Calculated properties

formula & case & theory & remark & quadrupole coupling C_Q of ¹⁷O [MHz] \\
\hline
underdense amorphous InGaZnO$_4$ of density 5.53 g/cm³ & O atom (bonded to 2 In and 2 Ga; 2.80 Å from the defect) at an O vacancy holding one H (charge +1; as H on metal; the missing O was bonded to 3 In and 1 Ga; nearest metals Ga at 1.9 Å, In at 2.2 Å, In at 2.4 Å, In at 2.6 Å and Zn at 3.3 Å) & LAK on r²SCAN geometries & such values missed their lab check; a learned potential made the glass; includes a lasting rearrangement of the glass & 3.22 \\